Relaxed structures from a DFT study of the reaction Ni(Me-amd)* → Ni* + Me-amd* on Si-terminated NiSi2(111) precovered with 5.2 CH3 per nm²

They can include metastable forms and reference structures, such as a clean host or a free molecule. Learned potentials proposed many of the starting structures, and made any amorphous part.

A slab (C6H18Ni36Si72), relaxed in rev-vdW-DF2 with the first 54 atoms held:
132
Lattice="11.5344 0 0 -5.7672 9.9891 0 0 0 30" pbc="T T F"
Si 0 2.22 6
Si 3.845 2.22 6
Si 7.69 2.22 6
Si -1.922 5.55 6
Si 1.922 5.55 6
Si 5.767 5.55 6
Si -3.845 8.879 6
Si 0 8.879 6
Si 3.845 8.879 6
Ni 1.922 1.11 6.785
Ni 5.767 1.11 6.785
Ni 9.612 1.11 6.785
Ni 0 4.44 6.785
Ni 3.845 4.44 6.785
Ni 7.69 4.44 6.785
Ni -1.922 7.769 6.785
Ni 1.922 7.769 6.785
Ni 5.767 7.769 6.785
Si 0 0 7.57
Si 3.845 0 7.57
Si 7.69 0 7.57
Si -1.922 3.33 7.57
Si 1.922 3.33 7.57
Si 5.767 3.33 7.57
Si -3.845 6.659 7.57
Si 0 6.659 7.57
Si 3.845 6.659 7.57
Si 1.922 1.11 9.139
Si 5.767 1.11 9.139
Si 9.612 1.11 9.139
Si 0 4.44 9.139
Si 3.845 4.44 9.139
Si 7.69 4.44 9.139
Si -1.922 7.769 9.139
Si 1.922 7.769 9.139
Si 5.767 7.769 9.139
Ni 0 0 9.924
Ni 3.845 0 9.924
Ni 7.69 0 9.924
Ni -1.922 3.33 9.924
Ni 1.922 3.33 9.924
Ni 5.767 3.33 9.924
Ni -3.845 6.659 9.924
Ni 0 6.659 9.924
Ni 3.845 6.659 9.924
Si 0 2.22 10.709
Si 3.845 2.22 10.709
Si 7.69 2.22 10.709
Si -1.922 5.55 10.709
Si 1.922 5.55 10.709
Si 5.767 5.55 10.709
Si -3.845 8.879 10.709
Si 0 8.879 10.709
Si 3.845 8.879 10.709
Si -1.894 3.312 12.29
Si 1.953 3.311 12.301
Si 5.796 3.313 12.276
Si -3.816 6.641 12.278
Si 0.031 6.642 12.299
Si 3.874 6.642 12.289
Si -5.733 9.969 12.29
Si -1.889 9.97 12.287
Si 1.954 9.972 12.286
Ni 3.883 2.199 13.038
Ni 7.716 2.207 13.037
Ni -1.901 5.53 13.041
Ni 5.802 5.531 13.028
Ni -3.812 8.854 13.033
Ni 0.032 8.866 13.049
Ni 3.884 8.86 13.036
Ni 0.029 2.195 13.055
Ni 1.96 5.531 13.058
Si 1.963 1.084 13.801
Si 5.803 1.093 13.847
Si 9.634 1.09 13.822
Si 0.025 4.425 13.801
Si 3.889 4.419 13.822
Si 7.718 4.418 13.844
Si 5.801 7.747 13.823
Si -1.885 7.753 13.828
Si 1.96 7.756 13.826
Si 7.743 2.196 15.45
Si 5.818 5.52 15.441
Si 0.054 2.187 15.539
Si 3.9 2.174 15.48
Si -1.876 5.516 15.489
Si 1.987 5.521 15.537
Si -3.788 8.847 15.477
Si 0.053 8.849 15.495
Si 3.916 8.846 15.48
Ni 1.976 1.07 16.044
Ni 0.053 4.414 16.044
Ni 5.833 1.085 16.123
Ni 9.656 1.079 16.079
Ni 3.914 4.395 16.076
Ni 7.728 4.412 16.119
Ni -1.874 7.734 16.086
Ni 5.835 7.727 16.079
Ni 1.988 7.751 16.084
Si -1.868 3.307 16.933
Si 1.976 3.29 16.926
Si 5.816 3.308 16.907
Si -3.793 6.644 16.922
Si 0.054 6.631 16.934
Si 3.91 6.623 16.94
Si -5.709 9.951 16.931
Si -1.876 9.957 16.943
Si 1.989 9.96 16.91
C 3.925 0.011 18.842
C 2.007 3.286 18.832
C 9.586 3.337 18.83
C 3.951 6.564 18.839
C 0.059 6.705 18.833
C 5.749 9.907 18.83
H 4.789 9.471 19.142
H 3.78 1.042 19.197
H 1.414 2.45 19.226
H 8.737 2.719 19.159
H 3.044 3.179 19.181
H 1.595 4.221 19.234
H -2.112 4.369 19.174
H 3.183 5.878 19.219
H 0.913 6.154 19.25
H 4.939 6.201 19.163
H -0.875 6.283 19.235
H 0.143 7.753 19.153
H -4.967 9.29 19.229
H -0.864 9.649 19.201
H 0.049 0.928 19.255
H -1.023 2.95 19.281
H 3.772 7.562 19.264
H -2.63 9.356 19.258
